DFT results

We ran r2SCAN+rVV10 with HSE06 band edges on Mn substituting for In in monoclinic InNa3Se6Tm2 [C2/m, monoclinic] (under the most favorable growth conditions for the defect) and found that its midgap formation energy is 0.00 eV.
When H in an interstitial position in monoclinic Ba5O6Sr [C2/m, monoclinic] (under the most favorable growth conditions for the defect) is calculated with r2SCAN with HSE06 band edges, the midgap formation energy is 0.38 eV.
We ran r2SCAN with HSE06 band edges on Ta substituting for Hf in monoclinic F13Hf2Na5 [C2/m, monoclinic] (under the most favorable growth conditions for the defect) and found that its midgap formation energy is -1.15 eV.
We ran r2SCAN with HSE06 band edges on Mg on Ga's site in La3GaO6 [Cmc21] (in the growth that favours it most) and found that its midgap formation energy is -0.01 eV.
We ran r2SCAN with HSE06 band edges on Ba on Bi's site in Ba3Bi2(PO4)4 [C2/c] (in the growth that favours it most) (remark: further charges may be stable) and found that its midgap formation energy is 0.06 eV.
We ran r2SCAN with HSE06 band edges on Ti on Y's site in YF3 [P63/m] (in the growth that favours it most) (remark: further charges may be stable) and found that its midgap formation energy is 1.21 eV.
We ran r2SCAN with HSE06 band edges on N substituting for O in BLaO5Si stillwellite [P3_1, trigonal] (under growth conditions most conducive to the defect, on the 3a site at (0.33, 0.14, 0.31)) and found that its midgap formation energy is 1.23 eV.
When Si substituting for Al in rhombohedral ordered In1.5Al0.5O3 [R-3, rhombohedral] (under growth conditions most conducive to the defect, on the 3a site at (0, 0, 0)) is calculated with r2SCAN with HSE06 band edges (remark: further charges may be stable), the midgap formation energy is -0.72 eV.
When interstitial B in ZnInGaO4 [R3m] (in the growth that favours it most) is calculated with r2SCAN with HSE06 band edges (remark: further charges may be stable), the midgap formation energy is -0.77 eV.
We ran r2SCAN with HSE06 band edges on Mg on Ho's site in HoTaO4 [C2/c] (in the growth that favours it most) and found that its midgap formation energy is 0.58 eV.
When Mn substituting for Mg in trigonal As2Mg2Sr [P-3m1, trigonal] (under the most favorable growth conditions for the defect) is calculated with r2SCAN+rVV10 with HSE06 band edges (remark: further charges may be stable), the midgap formation energy is 0.19 eV.
When Mn on Mg's site in K2MgH4 [I4/mmm] (in equilibrium with the phases into which the crystal would decompose) is calculated with r2SCAN with HSE06 band edges, the midgap formation energy is 0.96 eV.
We ran r2SCAN with HSE06 band edges on Al substituting for Ti in monoclinic ordered PbZr0.8Ti0.2O3 [Cm, monoclinic] (under the most favorable growth conditions for the defect) (remark: further charges may be stable) and found that its midgap formation energy is 0.27 eV.
We ran r2SCAN with HSE06 band edges on F substituting for O in orthorhombic perovskite HfO3Sr [Pnma, orthorhombic] (Wyckoff 4c, x = 0.48, y = 0.25, z = 0.57, in the chemical potential limit that most favors the defect) (remark: further charges may be stable) and found that its midgap formation energy is -0.98 eV.
When Ba substituting for K in cubic AgK2O9Sb3 [Pn-3, cubic] (under the most favorable growth conditions for the defect) is calculated with r2SCAN with HSE06 band edges (remark: further charges may be stable), the midgap formation energy is 0.89 eV.
When Mn on Nb's site in Ba2AlNbO6 [Fm-3m] (in the growth that favours it most) is calculated with r2SCAN with HSE06 band edges, the midgap formation energy is 0.97 eV.
We ran r2SCAN with HSE06 band edges on F substituting for O in triclinic Ba3Nb2O18P4 [P-1, triclinic] (2i site at (0.23, 0.57, 0.6), under the growth conditions most favorable for the defect) (remark: further charges may be stable) and found that its midgap formation energy is -0.67 eV.
When Mo substituting for W in cubic N2W [Fd-3m, cubic] (equilibrated with the crystal's decomposition phases) is calculated with r2SCAN with HSE06 band edges, the midgap formation energy is 0.51 eV.
We ran r2SCAN with HSE06 band edges on Ti substituting for Ta in tetragonal GaO6Sr2Ta [I4/m, tetragonal] (under the most favorable growth conditions for the defect) and found that its midgap formation energy is -0.58 eV.
We ran r2SCAN with HSE06 band edges on an Al-on-Ga antisite defect in trigonal ordered AgGa0.5Al0.5O2 [P-3m1, trigonal] (equilibrated with the crystal's decomposition phases) and found that its midgap formation energy is -0.04 eV.
When Mo substituting for vanadium in monoclinic O5V2 [C2/m, monoclinic] (equilibrated with the crystal's decomposition phases) is calculated with r2SCAN+rVV10 with HSE06 band edges (remark: further charges may be stable), the midgap formation energy is -0.57 eV.
We ran r2SCAN with HSE06 band edges on Ti on Hf's site in HfTiO4 [P2/c] (in the growth that favours it most) and found that its midgap formation energy is 0.85 eV.
We ran r2SCAN with HSE06 band edges on a N-on-O antisite defect in triclinic Al11NO15 [P1, triclinic] (under growth conditions most conducive to the defect, on the 1a site at (0.78, 0.74, 0.99)) and found that its midgap formation energy is 0.84 eV.
When interstitial In in YInO3 [P63cm] (in the growth that favours it most) is calculated with r2SCAN with HSE06 band edges (remark: further charges may be stable), the midgap formation energy is 1.46 eV.
We ran r2SCAN with HSE06 band edges on Nb on Al's site in monoclinic AlNbO4 [C2/m] (in the growth that favours it most) and found that its midgap formation energy is -1.43 eV.
When a Cd interstitial in rhombohedral ordered Cd0.5Zn0.5Se [R3m, rhombohedral] (under the most favorable growth conditions for the defect) is calculated with r2SCAN+rVV10 with HSE06 band edges (remark: further charges may be stable), the midgap formation energy is 0.73 eV.
We ran r2SCAN with HSE06 band edges on Nb vacancy in GaNbO4 [C2/m] (in the growth that favours it most) (remark: further charges may be stable) and found that its midgap formation energy is 6.20 eV.
When Si substituting for B in rhombohedral AlB3Ba3O9 [R-3, rhombohedral] (under the most favorable growth conditions for the defect) is calculated with r2SCAN with HSE06 band edges, the midgap formation energy is 0.56 eV.
When O substituting for N in cubic AlLi3N2 [Ia-3, cubic] (under growth conditions most conducive to the defect, on the 8a site at (0, 0, 0)) is calculated with r2SCAN with HSE06 band edges (remark: further charges may be stable), the midgap formation energy is 0.23 eV.
We ran r2SCAN with HSE06 band edges on Pb substituting for Bi in trigonal BiGaO6Te [P312, trigonal] (under the most favorable growth conditions for the defect) and found that its midgap formation energy is 0.04 eV.
When Cl on O's site in KSnO(PO4) [Pna21] (site 4a at 0.24 0.54 0.68, in the growth that favours it most) is calculated with r2SCAN with HSE06 band edges, the midgap formation energy is 0.76 eV.
When Al substituting for Sn in pabstite (BaO9Si3Sn) (under the most favorable growth conditions for the defect) is calculated with r2SCAN with HSE06 band edges (remark: further charges may be stable), the midgap formation energy is 0.52 eV.